We ran PET-OMat-S (machine-learned potential) on CuHf₂Ni (Amm2) (remark: without LO-TO splitting) and found that its highest Γ-point phonon frequency is 213 cm-1.
We ran PET-OMat-S (machine-learned potential) on Li2CoCl4 (Cmmm) (remark: without LO-TO splitting) and found that its highest Γ-point phonon frequency is 330 cm-1.